DFT results

[B3LYP] Mg5 Pb1 S1 Se5 (R3, no. 146), same cell size and shape as Mg5HgSSe5: calculated VBM–CBM gap = 2.77 eV
[rVV10] C2 N2 Te1 (Cmce, no. 64), at 1.5 GPa: electron band mass = 0.86 m₀